Crystal; Symmetry; Functional; Result; measured
ThGe2O6; C2/m, no. 12; r2SCAN meta-GGA; "D_calc 7.06 g/cm³; ΔE vs. competing phases 60 meV/atom; cohesive energy 5.97 eV per atom"; -
Li3Co2(PO4)(P2O7); P1, no. 1; r2SCAN meta-GGA; "D_calc 2.97 g/cm³; ΔE vs. competing phases 50 meV/atom; cohesive energy 5.12 eV per atom"; -
CaIrSn2; Cmcm; DFT (PBE); "D_calc 8.56 g/cm³; ΔE vs. competing phases -79 meV/atom; cohesive energy 4.46 eV per atom; total density of states (TDOS) at EF 0.39 per eV per atom"; -
MoAs2 (molybdenum diarsenide); C2/m, no. 12; r2SCAN meta-GGA; "D_calc 8.02 g/cm³; ΔE vs. competing phases -18 meV/atom; cohesive energy 4.06 eV per atom; total density of states (TDOS) at EF 0.32 per eV per atom"; -
TlLuOS; P63mc; r²SCAN+rVV10; "D_calc 8.71 g/cm³; cohesive energy 5.54 eV per atom"; -
Tl3ZnBr5; Pnma, no. 62; r²SCAN+rVV10; "D_calc 6.19 g/cm³; ΔE vs. competing phases 11 meV/atom; cohesive energy 2.78 eV per atom"; -
RbMnCl4; P2/c, no. 13; r²SCAN+U; "D_calc 2.62 g/cm³; ΔE vs. competing phases 66 meV/atom"; -
CsMnF4; P4/n, no. 85; r²SCAN+rVV10; "D_calc 4.48 g/cm³; ΔE vs. competing phases -16 meV/atom; cohesive energy 4.36 eV per atom"; -
Cr2TiO6; Fddd, no. 70; DFT (PBE); "D_calc 4.18 g/cm³; ΔE vs. competing phases 81 meV/atom; cohesive energy 5.79 eV per atom; total density of states (TDOS) at EF 0.32 per eV per atom"; -
AcPaO4; I41/amd, no. 141; r2SCAN meta-GGA; D_calc 9.78 g/cm³; -
Ag2Ca(CO3)2; R-3, no. 148; r2SCAN meta-GGA; "D_calc 4.54 g/cm³; ΔE vs. competing phases 27 meV/atom; cohesive energy 5.19 eV per atom"; -
CuReO4 (copper(I) perrhenate); C2, no. 5; r2SCAN meta-GGA; "D_calc 3.64 g/cm³; ΔE vs. competing phases 39 meV/atom; cohesive energy 5.20 eV per atom"; CuReO4 (phase not stated): density = 5.7 g/cm³
Cs2PuO4; I4/mmm, no. 139; r2SCAN meta-GGA; "D_calc 6.68 g/cm³; ΔE vs. competing phases -69 meV/atom; cohesive energy 4.74 eV per atom"; -
hexagonal antiperovskite Ba3SbN; P63/mmc; r²SCAN+rVV10; "D_calc 5.59 g/cm³; ΔE vs. competing phases -147 meV/atom; cohesive energy 3.99 eV per atom"; -
Ca2Pd3B; R-3m, no. 166; r2SCAN meta-GGA; "D_calc 6.85 g/cm³; ΔE vs. competing phases 237 meV/atom; cohesive energy 4.20 eV per atom; total density of states (TDOS) at EF 0.37 per eV per atom"; -
AgRuO3; R-3; vdW-DF-cx; "D_calc 6.88 g/cm³; ΔE vs. competing phases 47 meV/atom; total density of states (TDOS) at EF 0.30 per eV per atom"; -
PtGeBr6; R-3, no. 148; r²SCAN+rVV10; "D_calc 5.09 g/cm³; ΔE vs. competing phases 136 meV/atom; cohesive energy 2.75 eV per atom"; -
ErTaO4 (erbium tantalate); P2/c, no. 13; r2SCAN meta-GGA; "D_calc 9.54 g/cm³; ΔE vs. competing phases -69 meV/atom"; -
CoMnO2; P-4m2, no. 115; r²SCAN+U; "D_calc 4.84 g/cm³; ΔE vs. competing phases 17 meV/atom"; -
KNa2Ag2F5; R-3m, no. 166; r²SCAN+U; D_calc 4.62 g/cm³; -
cotunnite-type europium(II) fluoride; -; r2SCAN meta-GGA; "D_calc 7.15 g/cm³; ΔE vs. competing phases 6 meV/atom; cohesive energy 5.40 eV per atom"; EuF2 (cubic, Fm-3m): density = 6.5 g/cm³
NaMgMoF6; P42nm, no. 102; r²SCAN+U; "D_calc 3.73 g/cm³; ΔE vs. competing phases 0 meV/atom"; -
Al(IO3)3 (aluminum iodate); P63, no. 173; r²SCAN+rVV10; "D_calc 5.13 g/cm³; ΔE vs. competing phases -49 meV/atom; cohesive energy 3.53 eV per atom"; -
Cs2TlFeO4; C2221, no. 20; r2SCAN meta-GGA; "D_calc 5.90 g/cm³; ΔE vs. competing phases 51 meV/atom; cohesive energy 3.82 eV per atom"; -